We ran B3LYP-D4/C-PCM on the third saddle point on the path by which HF cleaves the Si–N bond of the silicon nitride model compound Si(NH2)2(OH)-NHSiH3 in water (2 further explicit waters, etchant at 1 mol/L, associative path; at this point: H transfer) and found that its Si-N distance (bond to the leaving group) is 1.730 Å and its magnitude of the imaginary frequency is 125 cm-1. We ran B3LYP-D4/C-PCM on the first intermediate in the aqueous cleavage of the Si-N bond of Si(NH2)(OH)2-NHSiH3 (a cluster model of silicon nitride) by HF2⁻ with NH4⁺ (3 further explicit waters, etchant at 1 mol/L, its parts already together, associative path; at this point: adduct) and found that its Si-N distance (bond to the leaving group) is 1.731 Å, its Si-F distance (new bond) is 1.720 Å and its angle between the new bond and the bond to the leaving group is 90 degrees. We ran B3LYP-D4/C-PCM on the first transition state (TS1) along the pathway by which H3PO4 breaks the Si–N bond of SiF3-N(CH3)2 (a cluster representing SiCN) in water (3 further explicit waters, etchant at 1 mol/L, associative path; at this point: Si-O forms and 4 H transfers) and found that its Si-N distance (bond to the leaving group) is 1.743 Å, its magnitude of the imaginary frequency is 870 cm-1, its Si-O distance (forming bond) is 2.814 Å and its angle between the forming bond and the bond to the leaving group is 78 degrees. When the third transition state in the aqueous cleavage of the Si-N bond of Si(NH2)(OH)2-NH2 (a cluster model of silicon nitride) by two HF (3 further explicit waters, etchant at 1 mol/L, its parts already together, associative path; at this point: Si-F forms) is calculated with B3LYP-D4/C-PCM, the Si-N distance (bond to the leaving group) is 1.929 Å, the magnitude of the imaginary frequency is 152 cm-1, the Si-F distance (forming bond) is 2.466 Å and the angle between the forming bond and the bond to the leaving group is 93 degrees. We ran B3LYP-D4/C-PCM on the second transition state in the aqueous cleavage of the Si-N bond of SiH(OH)2-NHSiH3 (a cluster model of silicon nitride) by F⁻ with NH4⁺ (3 further explicit waters, etchant at 1 mol/L, its parts already together, associative path; at this point: H transfer) and found that its Si-N distance (bond to the leaving group) is 1.933 Å and its magnitude of the imaginary frequency is 1080 cm-1. When the second transition state of water-phase Si-N scission in the silicon nitride model Si(NH2)2(OH)-NHSiH3 by F⁻ (2 further explicit waters, etchant at 1 mol/L, associative path; at this point: H transfer) is calculated with B3LYP-D4/C-PCM, the Si-N distance (bond to the leaving group) is 1.945 Å and the magnitude of the imaginary frequency is 852 cm-1. When the second intermediate in the aqueous cleavage of the Si-N bond of Si(NH2)2(OH)-N(SiH3)2 (a cluster model of silicon nitride) by HF with H3PO4 (3 further explicit waters, etchant at 1 mol/L, its parts already together, associative path; at this point: adduct) is calculated with B3LYP-D4/C-PCM, the Si-N distance (bond to the leaving group) is 1.745 Å. We ran B3LYP-D4/C-PCM on the first intermediate in the aqueous cleavage of the Si-N bond of SiF2-NH in the ring SiF2NH(SiH2NH) (a cluster model of silicon nitride) by HF (3 further explicit waters, etchant at 1 mol/L, associative path; at this point: adduct) and found that its Si-N distance (bond to the leaving group) is 1.777 Å. When the second transition state in the aqueous cleavage of the Si-N bond of Si(OSiH3)(NH2)2-NHSiH3 (a cluster model of silicon oxynitride) by water (helped by NH3) (3 further explicit waters, etchant at 1 mol/L, associative path; at this point: H transfer) is calculated with B3LYP-D4/C-PCM, the Si-N distance (bond to the leaving group) is 1.747 Å and the magnitude of the imaginary frequency is 786 cm-1. We ran B3LYP-D4/C-PCM on the fourth transition state in the aqueous cleavage of the Si-N bond of Si(NHSiH3)F2-NHSiH3 (a cluster model of silicon nitride) by water (helped by NH3) (3 further explicit waters, etchant at 1 mol/L, associative path; at this point: Si-N breaks) and found that its Si-N distance (bond to the leaving group) is 2.337 Å and its magnitude of the imaginary frequency is 128 cm-1. When the reactant complex of the gas-phase reaction Si(CH3)2(N(CH3)2)2 + Si(NH2)(OSiH3)3 → Si(CH3)2(NH2)(N(CH3)2) + Si(OSiH3)3(N(CH3)2) (singlet; second reactant: a molecular model of an amino group on oxide; surface modeled: silicon oxynitride) is calculated with ωB97X-D3(BJ), the Si-N distance (shorter bond that the reaction breaks) is 1.69 Å, the Si-N Mayer bond order (shorter bond that the reaction breaks) is 1.35, the Si-N distance (longer bond that the reaction breaks) is 1.75 Å, the Si-N Mayer bond order (longer bond that the reaction breaks) is 0.96, the Si-N distance (shorter bond that the reaction forms) is 4.02 Å and the Si-N Mayer bond order (shorter bond that the reaction forms) is 0.00. When intermediate IM1 of aqueous-phase Si-N bond hydrolysis facilitated by NH3 in the Si3N4 model cluster Si(NHSiH3)(NH2)2-NHSiH3 (3 further explicit waters, etchant at 1 mol/L, associative path; at this point: adduct) is calculated with B3LYP-D4/C-PCM, the Si-N distance (bond to the leaving group) is 1.760 Å, the Si-O distance (new bond) is 1.882 Å and the angle between the new bond and the bond to the leaving group is 90 degrees.